Computed values

crystal	space group	system	method	remark	result
InGaZnO4	R3m	-1.5% biaxial strain in the (11-20) plane	PET-OMat-S (machine-learned potential)	-	energy relative to the unstrained cell 3.854 meV/atom; mean in-plane stress, positive in tension -3.335 GPa
TaNiPt	C2/m	+3% (001) biaxial strain, out-of-plane dimension fixed	CHGNet 0.3.0 (machine-learned potential)	-	energy relative to the unstrained cell 32.22 meV/atom; mean in-plane stress, positive in tension 10.64 GPa
MgHf3N4	I4/mmm	uniaxial [001] strain of +2.25%	DFT-r2SCAN	doubtful	energy relative to the unstrained cell 7.498 meV/atom
lanthanum zirconium oxide pyrochlore	-	biaxially strained by -1.2% in the (111) plane	DFT-PBEsol	-	energy relative to the unstrained cell 4.163 meV/atom; mean in-plane stress, positive in tension -4.013 GPa
SrB2PtO6	R-3	biaxially strained by -3.6% in the (0001) plane	DFT-HSE06	doubtful: two programs disagree under PBEsol	energy relative to the unstrained cell 23.83 meV/atom
ZrTi2MoN4	R3m	biaxially strained by -1.5% in the (0001) plane	DFT-r2SCAN	-	energy relative to the unstrained cell 6.729 meV/atom; mean in-plane stress, positive in tension -6.698 GPa
silver orthothiophosphate	Pmn21	-3.6% strain along the [010] axis, no transverse cell relaxation	DFT-PBEsol	-	energy relative to the unstrained cell 7.726 meV/atom; uniaxial stress, positive in tension -3.256 GPa
FeIr3	Pm-3m	+1.6% uniaxial strain along [001]	PET-OMat-S (machine-learned potential)	-	energy relative to the unstrained cell 2.977 meV/atom; uniaxial stress, positive in tension 4.319 GPa
GaAl2PAs2	Imm2	-3% (100) biaxial strain, out-of-plane dimension fixed	DFT-r2SCAN	-	energy relative to the unstrained cell 26.31 meV/atom; mean in-plane stress, positive in tension -6.720 GPa
GaBN2	P-4m2	uniaxial [110] strain of +2%	SCAN+rVV10	-	energy relative to the unstrained cell 2.980 meV/atom; uniaxial stress, positive in tension 6.543 GPa
Ni2In3	P-3m1	uniaxial [0001] strain of +2.4%	CHGNet 0.3.0 (machine-learned potential)	-	energy relative to the unstrained cell 2.529 meV/atom; uniaxial stress, positive in tension 1.694 GPa
In4Ga2AlAs7	C2	biaxially strained by -1.6% in the (001) plane	DFT-PBEsol	-	energy relative to the unstrained cell 4.774 meV/atom; mean in-plane stress, positive in tension -1.781 GPa
Ag3Cd2AsO6	C2/m	+2.4% [010]/[100] shear strain	CHGNet 0.3.0 (machine-learned potential)	-	energy relative to the unstrained cell 0.659 meV/atom; shear stress 0.594 GPa
BaFe4O7	P63/m	uniaxial [1-100] strain of +2.25%	rigid-ion Morse (force field)	not the ground state	energy relative to the unstrained cell 2.737 meV/atom; uniaxial stress, positive in tension 2.994 GPa
HgMg4Se2Te3	R3m	+1.6% strain along the [11-20] axis, no transverse cell relaxation	MACE-MPA-0+D3(BJ) (machine-learned potential)	-	energy relative to the unstrained cell 1.620 meV/atom; uniaxial stress, positive in tension 1.042 GPa
Y4Ir3Au	P4/mmm	uniaxial [100] strain of +3%	MACE-MPA-0 (machine-learned potential)	-	energy relative to the unstrained cell 4.294 meV/atom; uniaxial stress, positive in tension 2.370 GPa
HfZr2Pd4As4	Pm	uniaxial [001] strain of +2.25%	DFT-r2SCAN	-	energy relative to the unstrained cell 4.502 meV/atom; uniaxial stress, positive in tension 3.514 GPa
Hg3TeSe2	Cmc21	-1% uniaxial strain along [001]	Stillinger-Weber (force field)	-	energy relative to the unstrained cell 0.499 meV/atom; uniaxial stress, positive in tension -0.539 GPa
wurtzite-stannite MgCu2SiS4	-	biaxially strained by +1% in the (001) plane	SevenNet-l3i5 (machine-learned potential)	-	energy relative to the unstrained cell 1.443 meV/atom; mean in-plane stress, positive in tension 1.208 GPa
GaIn3N2Sb2	Pm	+2.4% strain along the [001] axis, no transverse cell relaxation	MACE-MPA-0 (machine-learned potential)	doubtful: it relaxed to a cell whose proportions differ from the given one's by over 8%	energy relative to the unstrained cell 1.706 meV/atom; uniaxial stress, positive in tension 0.937 GPa
SiSn	P-3m1	uniaxial [11-20] strain of +1%	DFT-r2SCAN	-	energy relative to the unstrained cell 0.922 meV/atom; uniaxial stress, positive in tension 1.089 GPa
CaCuZn2Se4	I-42m	+2.4% uniaxial strain along [110]	DFT-PBEsol	-	energy relative to the unstrained cell 0.822 meV/atom; uniaxial stress, positive in tension 0.432 GPa
GaAl2P3	P3m1	uniaxial [0001] strain of +1.6%	DFT-r2SCAN	-	energy relative to the unstrained cell 2.585 meV/atom; uniaxial stress, positive in tension 2.586 GPa
Hg3Zn3Se4Te2	P3m1	-1.5% uniaxial strain along [0001]	DFT-PBEsol	-	energy relative to the unstrained cell 1.453 meV/atom; uniaxial stress, positive in tension -1.076 GPa
ZrCoGe	Pnma	-1% uniaxial strain along [010]	PET-OMAD-S (machine-learned potential)	-	energy relative to the unstrained cell 0.592 meV/atom; uniaxial stress, positive in tension -1.238 GPa
MgZn2O3	P-3m1	biaxially strained by -0.8% in the (0001) plane	rigid-ion Morse (force field)	-	energy relative to the unstrained cell 1.428 meV/atom; mean in-plane stress, positive in tension -3.144 GPa
HfTiIr4Zn2	I-4m2	+1.6% biaxial strain in the (001) plane, other dimensions held	PET-OMat-S (machine-learned potential)	-	energy relative to the unstrained cell 10.24 meV/atom; mean in-plane stress, positive in tension 6.524 GPa
copper thiochromite	I41/amd	biaxially strained by +1% in the (001) plane	SevenNet-0 (machine-learned potential)	-	energy relative to the unstrained cell 1.368 meV/atom; mean in-plane stress, positive in tension 1.276 GPa
Pd2BiTe	P-6m2	-2.4% uniaxial strain along [1-100]	MACE-MPA-0 (machine-learned potential)	-	energy relative to the unstrained cell 2.253 meV/atom; uniaxial stress, positive in tension -1.292 GPa
Cs3Na6SbAs2O12	I222	+3% [010]/[001] shear strain	PET-OMAD-S (machine-learned potential)	-	energy relative to the unstrained cell 0.729 meV/atom; shear stress 0.459 GPa
elemental sulfur	P21/c	biaxially strained by -2.4% in the (100) plane	r²SCAN+D3(BJ)	-	energy relative to the unstrained cell 1.980 meV/atom; mean in-plane stress, positive in tension -0.478 GPa
rhombohedral tungsten(IV) sulfide	-	+1.5% strain along the [1-100] axis, no transverse cell relaxation	r²SCAN+D3(BJ)	-	energy relative to the unstrained cell 3.057 meV/atom; uniaxial stress, positive in tension 3.695 GPa